Computed values

Calculations on a neutral As vacancy (site 3 of 4) in monoclinic As8Te3 in C2/m (33-atom supercell) with HSE06+D3(BJ) yield a density of states within about 0.4 eV of the Fermi level of 0.270 states/eV per atom. Calculations on a trigonal MnTlSbI6(11-20) slab in P312 (film 15.0 angstroms in thickness) with HISS yield a net magnetic moment of 0.56 μB/atom. With DFT-PBEsol, we obtain for tetragonal WHf2Si2 in P4/mbm a density of states within about 0.2 eV of the Fermi level of 0.288 states/eV per atom, a shear modulus (Hill average) of 127.9 GPa, a Young's modulus (Hill average) of 314.0 GPa, an elastic constant C11 of 369.9 GPa, an elastic constant C12 of 125.3 GPa and an elastic constant C13 of 120.2 GPa. With hybrid DFT (HSE06), we obtain for Rh substituting for Ge (4-fold site) in γ-Ge3N4 in Fd-3m (1 in 12) a largest spin moment on one atom of 0.678 μB. With DFT (r2SCAN), we obtain for a neutral Au vacancy in tetragonal InAuPd2 in P4/mmm (32-atom host supercell, chemical potentials taken from the elemental phases) a formation energy of 1.26 eV. With r2SCAN-L, we obtain for a neutral N vacancy (site 1 of 2) in rhombohedral Ti8CN4 in R-3m (26-atom host supercell, chemical potentials taken from the elemental phases) (remark: doubtful: it includes the strain energy of another functional's geometry) a formation energy of 4.07 eV. With DFT (r2SCAN), we obtain for rhombohedral Pt2RbKF12 in R-3m a volume of 15.3 Å³/atom. With DFT-PBEsol, we obtain for melilite-type CdSr2Ge2OS6 a mean electronic relative permittivity of 5.046, a long-wavelength refractive index (mean over directions) of 2.246 and a birefringence (extraordinary less ordinary index) of 0.121. With r2SCAN+D3(BJ)-ATM, we obtain for an orthorhombic ZrSc2O(100) slab in Cmmm (film 4.8 angstroms in thickness) a density of states within about 0.2 eV of the Fermi level of 1.121 states/eV per atom. Calculations on a tetragonal Mo8Ti(110) slab in I4/mmm (film 13.3 angstroms in thickness) with HISS yield a calculated band gap of 0.00 eV. With PET-OMat-S (machine-learned potential), we obtain for Cr at the In position (6-fold site) in trigonal In3Pt2 in P-3m1 (1-in-18 replacement) a substitution energy of 0.97 eV. With DFT-PBEsol, we obtain for a neutral interstitial Li atom in monoclinic Al5Ga3N7As in Cm (32-atom host supercell, chemical potentials taken from the elemental phases) a formation energy of 1.52 eV. Calculations on a tetragonal Bi2AlGa(110) slab in I-42d (film 9.0 angstroms in thickness) with DFT (LDA) yield an ionization energy of 4.25 eV. With MS1, we obtain for a monoclinic VScO4(010) slab in P2/c (film 15.6 angstroms in thickness) (remark: doubtful: it includes the strain energy of another functional's geometry) a surface energy of 0.31 J/m2. With DFT-PBEsol, we obtain for a neutral O vacancy (next to 1 Rh) in tetragonal RhBa4O6 in I4/mmm (33-atom host supercell, chemical potentials taken from the elemental phases) a formation energy of 2.86 eV. With hybrid DFT (HSE06), we obtain for P at the N position in tetragonal AuPtCa2N in P4/mmm (1-in-8 replacement) a density of states within about 0.4 eV of the Fermi level of 0.367 states/eV per atom. With DFT (r2SCAN), we obtain for a cubic ZnIr2Hf(110) slab in Fm-3m (film 4.4 angstroms in thickness) a mean distance to the nearest neighbour of 2.591 Å, a distance between the film's outermost nuclei of 2.403 Å and a shortest distance between two atoms of 2.575 Å. Calculations on a neutral Al vacancy in orthorhombic AlPd5Pt2 in Pbam (32-atom supercell) with WC yield a density of states within about 0.4 eV of the Fermi level of 1.152 states/eV per atom. With SG4, we obtain for trigonal AlGa7N6P2 in P3m1 a density of states within about 0.4 eV of the Fermi level of 0.065 states/eV per atom. Calculations on a neutral Ge vacancy in hexagonal Sc4GeC2Bi in P-6m2 (32-atom supercell) with DFT (r2SCAN) yield a density of states within about 0.4 eV of the Fermi level of 0.346 states/eV per atom. With DFT-PBEsol, we obtain for tetragonal SnGaPt4 in P4/mmm a volume of 17.7 Å³/atom. With DFT-PBEsol, we obtain for La at the Eu position in cubic EuCsF3 in Pm-3m (1-in-8 replacement) a lattice constant a of 4.766 Å, a mean distance from the doped site to its 6 nearest neighbours of 2.334 Å and a change in volume per atom of 1.464 %. With DFT-PBEsol, we obtain for Pb at the Sb position (4-fold site) in tetragonal PdUSb2 in P4/nmm (1-in-16 replacement) a lattice constant a of 4.323 Å, a lattice constant c of 9.384 Å, a mean distance from the doped site to its 4 nearest neighbours of 2.812 Å and a change in volume per atom of 0.378 %. With TPSSh, we obtain for monoclinic Ga3InTe10 in Cm (remark: doubtful: it includes the strain energy of another functional's geometry) an energy of mixing from Ga2Te5 and In2Te5 in the Cmc21 structure of 4.412 meV/atom. With rev-vdW-DF2, we obtain for monoclinic GaIn3TeSe3 in Pm a volume of 30.2 Å³/atom. Calculations on La6As2SbP3 in C2/m with MACE-MPA-0 (machine-learned potential) yield a volume of 29.5 Å³/atom. With DFT (r2SCAN), we obtain for Se at the Sb position in monoclinic In7As5Sb2 in C2/m (1-in-4 replacement) a substitution energy of -1.49 eV. With DFT (r2SCAN), we obtain for Nb substituting for V in V2NAs in P63/mmc (1 in 16) a lattice constant a of 3.098 Å, a lattice constant c of 11.35 Å, a mean distance from the doped site to its 3 nearest neighbours of 2.152 Å and a change in volume per atom of 1.506 %. With HISS, we obtain for a trigonal Al2Ta4CN(11-20) slab in P-3m1 (film 4.5 angstroms in thickness) a calculated band gap of 0.00 eV. Calculations on the (010) surface of NiCo2Se4 in C2/m (5.3 Å film) with DFT-PBEsol yield a net magnetic moment of 0.13 μB/atom. Calculations on the (010) surface of Zr6FeCo5 in Cmmm (20.0 Å film) with PET-OMat-S (machine-learned potential) yield a surface energy of 1.45 J/m2. With DFT (r2SCAN), we obtain for monoclinic Co3Ca2O8 in C2/m a lattice constant a of 10.89 Å, a lattice constant b of 5.713 Å and a lattice constant c of 4.884 Å.